Calculated properties

LAK on r²SCAN geometries predicts that a Zn atom (bonded to 4 O at 1.94 to 2.08 Å) in non-crystalline InGaZnO4 (defect-free, quenched sample 3) (remark: such values missed their lab check; a learned potential made the glass) has a quadrupole coupling C_Q of ⁶⁷Zn of 14.9 MHz.

HSE06 on r²SCAN geometries gives a Zn atom (bonded to 4 O at 1.92 to 2.00 Å) in amorphous InGaZnO_x (In/Ga/Zn molar ratio 1/4/1) (defect-free, quenched sample 2) (remark: such values missed their lab check; a learned potential made the glass) a quadrupole coupling C_Q of ⁶⁷Zn of -12.0 MHz.

r2SCAN predicts that a Zn atom (bonded to 4 O; to 5 O without the defect; 2.73 Å from the defect) at interstitial H (charge -1; as H on metal; nearest metals In at 1.8 Å, In at 2.3 Å, In at 2.4 Å, Zn at 2.7 Å and In at 3.4 Å) in amorphous InGaZnO_x (In/Ga/Zn molar ratio 5/1/3) (remark: such values missed their lab check; a learned potential made the glass; usually not the lowest form at this charge; includes a lasting rearrangement of the glass) has a quadrupole coupling C_Q of ⁶⁷Zn of 27.3 MHz and a field-gradient asymmetry η of 0.14.

r2SCAN gives a Zn atom (bonded to 4 O at 1.89 to 2.22 Å) in amorphous ternary oxide containing indium and zinc in a mole ratio of 1 to 3 (defect-free, quenched sample 4) (remark: such values missed their lab check; a learned potential made the glass) a quadrupole coupling C_Q of ⁶⁷Zn of 35.2 MHz and a field-gradient asymmetry η of 0.26.